First-principles data

1. the reaction CH3CH2OH* → CH3CH2O* + H* on Rh(111) precovered with 2.5 Me-amd per nm², 1.57 nm² cell, Me-amd: N,N'-dimethylacetamidinate: r2SCAN+rVV10//rev-vdW-DF2 (remark: not checked against measurements; the slab's lower magnetic state isn't used) reaction energy E_rxn, non-interacting separate adsorbates -0.30 eV
2. reaction Ir(Cp)* → Ir(cyclo[CCHCHCHCH])* + H* on Ir(100): RPBE//rev-vdW-DF2 (remark: this method puts whole depositions too far uphill; an adsorbate's ring lies on the surface, and has nearly left its metal) reaction energy E_rxn, non-interacting separate adsorbates 0.92 eV
3. the reaction HCOOH* → HCOO* + H* on Ru(10-15) precovered with 1.2 dmpd per nm², 1.69 nm² cell, dmpd: 2,4-dimethylpentadienyl: RPBE//rev-vdW-DF2 (remark: not checked against measurements) reaction energy E_rxn, non-interacting separate adsorbates -1.37 eV
4. Si(100)-(2×1) with H-Si-Si-H surface dimers, reaction Si-H* + Mn(EtCp)2 → Si-Mn(EtCp)* + EtCpH (ligand exchange on a hydrogen-ended surface), 1.18 nm² supercell: rev-vdW-DF2//r2SCAN+rVV10 (remark: not checked against measurements; the gas's spin state is unsure; the path was followed in a higher electronic state) ΔE_rxn from the separated reactants to the adsorbed products, prior to desorption -1.29 eV
5. the reaction CH3C(CH3)CH3* → CH3C(CH2)CH3* + H* on Hf/N-terminated HfN(100): r2SCAN+rVV10//rev-vdW-DF2 (remark: not checked against measurements) reaction energy E_rxn, non-interacting separate adsorbates 0.04 eV
6. reaction SiCl4* → SiCl3* + Cl* on Ni-terminated δ-Ni2Si(100) (axes b < a < c) precovered with 2.9 PF3 per nm², supercell area of 1.05 nm²: RPBE//rev-vdW-DF2 (remark: not checked against measurements) reaction energy E_rxn, non-interacting separate adsorbates -0.56 eV
7. the reaction Al(CH3)3Cl* → Al(CH3)2Cl* + CH3* on Al-terminated Ni2Al3(10-11): optB88-vdW//rev-vdW-DF2 (remark: this method puts whole depositions too far uphill) reaction energy E_rxn, non-interacting separate adsorbates -0.82 eV
8. the reaction CH3NC(CH3)NCH2* → CH3NC(CH3)N* + CH2* on Ni/Si-terminated NiSi(010) (axes b < a < c): r2SCAN+rVV10//rev-vdW-DF2 (remark: not checked against measurements) reaction energy E_rxn, non-interacting separate adsorbates -0.21 eV